{"compound": "Ca2Ni3GaSi4", "space_group": "C222", "system": "Co dopant on a Ni site (4-fold site), 1 of 9 replaced", "method": "PBEsol", "remark": "doubtful: it relaxed to a cell whose proportions differ from the given one's by over 8%", "substitution energy E_sub [eV]": 0.38}
{"compound": "TaV3Mo4", "space_group": "Pmmm", "system": "W substituting for V (site 1 of 2), 1 in 12", "method": "r²SCAN", "substitution energy E_sub [eV]": -0.02}
{"compound": "D024 TiPd3", "space_group": "P63/mmc", "system": "Nb substituting for Ti (site 1 of 2), 1 in 12", "method": "LDA", "remark": "doubtful: it includes the strain energy of another functional's geometry", "substitution energy E_sub [eV]": 1.07}
{"compound": "Ga5Al3As6Sb2", "space_group": "Pm", "system": "Sn dopant on a Sb site (next to 1 Al and 3 Ga), 1 of 4 replaced", "method": "r²SCAN-L", "remark": "doubtful: it includes the strain energy of another functional's geometry", "substitution energy E_sub [eV]": 0.82}
{"compound": "Mg3Cd2Zn3Se8", "space_group": "Pm", "system": "Hg dopant on a Zn site (site 2 of 3), 1 of 6 replaced", "method": "HSE06", "remark": "doubtful: it includes the strain energy of another functional's geometry", "substitution energy E_sub [eV]": 1.03}
{"compound": "Fe2AlGe", "space_group": "Fm-3m", "system": "Zn dopant on a Fe site, 1 of 16 replaced", "method": "SevenNet-l3i5 (machine-learned potential)", "substitution energy E_sub [eV]": 1.15}
{"compound": "B2 ruthenium monosilicide", "system": "Ag dopant on a Ru site, 1 of 16 replaced", "method": "HSE06", "substitution energy E_sub [eV]": 4.93}
{"compound": "CdZn3O4", "space_group": "P2_1", "system": "F dopant on an O site (site 1 of 4), 1 of 16 replaced", "method": "HSE06", "remark": "doubtful: it includes the strain energy of another functional's geometry", "substitution energy E_sub [eV]": -0.18}
{"compound": "SrPtAs", "space_group": "I4_1md", "system": "Y dopant on a Sr site, 1 of 10 replaced", "method": "HSE06", "remark": "doubtful: it includes the strain energy of another functional's geometry", "substitution energy E_sub [eV]": -0.85}
{"compound": "CuGaCl2I2", "space_group": "P1", "system": "Te dopant on a Cl site (site 1 of 2), 1 of 12 replaced", "method": "r²SCAN+D4", "remark": "doubtful: it includes the strain energy of another functional's geometry", "substitution energy E_sub [eV]": 2.01}
{"compound": "TiMo5Al2", "space_group": "P-4m2", "system": "Si dopant on an Al site, 1 of 8 replaced", "method": "SevenNet-0 (machine-learned potential)", "substitution energy E_sub [eV]": -0.69}
{"compound": "In2BiSbTe4", "space_group": "P2/m", "system": "Se substituting for Te (next to 2 Bi, 3 In and 1 Sb), 1 in 16", "method": "r²SCAN+D3(BJ)", "remark": "doubtful: it includes the strain energy of another functional's geometry", "substitution energy E_sub [eV]": -0.27}
{"compound": "Cu2NiAsS4", "space_group": "I-42m", "system": "Co substituting for Cu, 1 in 8", "method": "r²SCAN", "substitution energy E_sub [eV]": 0.27}
{"compound": "Hf3Si2", "space_group": "P4/mbm", "system": "Y dopant on a Hf site (6-fold site), 1 of 18 replaced", "method": "LDA", "remark": "doubtful: it includes the strain energy of another functional's geometry", "substitution energy E_sub [eV]": 0.66}
{"compound": "Sc5Te8", "space_group": "C2/m", "system": "P dopant on a Te site (site 2 of 3), 1 of 16 replaced", "method": "OFR2", "remark": "doubtful: it includes the strain energy of another functional's geometry", "substitution energy E_sub [eV]": 1.67}
{"compound": "Sc3Cu2Zn3", "space_group": "P-62m", "system": "Ga dopant on a Zn site, 1 of 9 replaced", "method": "PBEsol", "substitution energy E_sub [eV]": -0.59}
{"compound": "Ti3O4", "space_group": "I4/mmm", "system": "F dopant on an O site (4-fold site), 1 of 20 replaced", "method": "r²SCAN", "substitution energy E_sub [eV]": 0.79}
{"compound": "chalcopyrite copper indium diselenide", "space_group": "I-42d", "system": "Ca dopant on an In site, 1 of 8 replaced", "method": "BEEF-vdW", "remark": "doubtful: it includes the strain energy of another functional's geometry", "substitution energy E_sub [eV]": -1.82}
{"compound": "Sr2IrPt3Al4", "space_group": "C222", "system": "Fe dopant on a Pt site (4-fold site), 1 of 9 replaced", "method": "HSE06", "substitution energy E_sub [eV]": 2.87}
{"compound": "HfSn2S2Se4", "space_group": "P3m1", "system": "Cl substituting for S (next to 3 Hf), 1 in 8", "method": "HSE06+D3(BJ)", "remark": "doubtful: it includes the strain energy of another functional's geometry", "substitution energy E_sub [eV]": 0.34}
{"compound": "Ga3Al2BAs6", "space_group": "P3m1", "system": "Si substituting for Al (site 1 of 2), 1 in 6", "method": "LDA", "remark": "doubtful: it includes the strain energy of another functional's geometry", "substitution energy E_sub [eV]": 1.54}
{"compound": "TiOsRuSi", "space_group": "F-43m", "system": "Ga dopant on a Si site, 1 of 8 replaced", "method": "r²SCAN", "substitution energy E_sub [eV]": 0.79}
{"compound": "Ba3Cu2Fe2O5Se2", "space_group": "Fmmm", "system": "Pb dopant on a Cu site, 1 of 4 replaced", "method": "r²SCAN+rVV10", "remark": "not the ground state", "substitution energy E_sub [eV]": 1.64}
{"compound": "B2 WMo", "system": "Ta dopant on a W site, 1 of 16 replaced", "method": "PET-OMAD-S (machine-learned potential)", "substitution energy E_sub [eV]": -0.49}
{"compound": "CoAl7", "space_group": "P2/m", "system": "Ga dopant on an Al site (site 2 of 5), 1 of 28 replaced", "method": "PET-OMat-S (machine-learned potential)", "substitution energy E_sub [eV]": 0.08}
{"compound": "CdCN2", "space_group": "R-3m", "system": "Al substituting for C, 1 in 16", "method": "LDA", "remark": "doubtful: it includes the strain energy of another functional's geometry", "substitution energy E_sub [eV]": 1.73}
{"compound": "ZrMn6Sn6", "space_group": "P6/mmm", "system": "Cd dopant on a Sn site (site 2 of 3), 1 of 18 replaced", "method": "r²SCAN", "remark": "doubtful", "substitution energy E_sub [eV]": 0.19}
{"compound": "BaAgBi", "space_group": "P6_3/mmc", "system": "La dopant on a Ba site, 1 of 8 replaced", "method": "WC", "remark": "doubtful: it includes the strain energy of another functional's geometry", "substitution energy E_sub [eV]": 0.50}
{"compound": "Sc6Ru5Fe", "space_group": "C2/m", "system": "Os dopant on a Ru site (site 1 of 3), 1 of 10 replaced", "method": "PET-OMat-S (machine-learned potential)", "substitution energy E_sub [eV]": 0.32}
{"compound": "CuSnSb", "space_group": "F-43m", "system": "Cd dopant on a Cu site, 1 of 8 replaced", "method": "SCAN+rVV10", "remark": "doubtful: it includes the strain energy of another functional's geometry", "substitution energy E_sub [eV]": 0.56}
{"compound": "CdZn6S7", "space_group": "R3m", "system": "B dopant on a Zn site (site 2 of 6), 1 of 18 replaced", "method": "PBEsol", "substitution energy E_sub [eV]": 3.22}
{"compound": "Li2CoSnS4", "space_group": "Pc", "system": "Bi dopant on a Co site, 1 of 4 replaced", "method": "r²SCAN+rVV10", "remark": "doubtful: it includes the strain energy of another functional's geometry", "substitution energy E_sub [eV]": 1.74}